First-principles data

According to transition-state theory on r²SCAN+rVV10, the reaction GeH4 → GeH3* + H* (opening one of the surface's Si-O bonds) on dried non-crystalline SiO2 featuring exposed, strained Si sites and free OH groups at an areal density of 1.4 nm⁻² (1.45 nm² surface unit cell, gas-phase pressure of 10 Pa) (remark: this method missed its lab check on sticking probabilities; one patch of a glass that a learned potential made; the product can fall back, so it assumes a further step that takes 1 s; the slab has a lower form) has a log10 of the net turnover frequency in s⁻¹ at 150 °C, neglecting competing reactions of -3.2, a log10 of the net turnover frequency in s⁻¹ at 250 °C, neglecting competing reactions of -3.1, a log10 of the net turnover frequency in s⁻¹ at 350 °C, neglecting competing reactions of -4.5 and a log10 of the net turnover frequency in s⁻¹ at 450 °C, neglecting competing reactions of -5.5.